1. LiGaSiSe₄ (I-4), ion: Li, by: interstitial, directions: 1: HSE06 (on a learned potential's structures, which DFT didn't relax again where its forces were small, with any size correction from that potential's own relaxations, and in HSEsol's lattice) migration barrier for interstitial Li along the easiest path, by HSE06 0.4 eV